Simulation summary

| formula | space group | case | theory | remark | result |
|---|---|---|---|---|---|
| magnesium aluminum bismuth oxide (Mg2AlBiO6) | R3, No. 146 | biaxial ε∥ = +0.8%, (0001) plane | DFT-PBEsol | - | E_strained − E_unstrained 1.277 meV per atom; mean biaxial stress (tension positive) 2.678 GPa |
| Pb4Cu4TeSSe4 | P-1 | -2.4% biaxial strain in the (100) plane | DFT-PBEsol | - | E_strained − E_unstrained 4.190 meV per atom; mean biaxial stress (tension positive) -1.262 GPa |
| PtPd3Ni2Si3 | Amm2 | +1.5% biaxial strain in the (001) plane, other dimensions held | PET-OMat-S (machine-learned potential) | - | E_strained − E_unstrained 6.786 meV per atom; mean biaxial stress (tension positive) 5.214 GPa |
| intermetallic Fe3CoPt2 | P2/m, No. 10 | -3.6% (010) biaxial strain, out-of-plane dimension fixed | DFT-PBEsol | doubtful | E_strained − E_unstrained 62.13 meV per atom |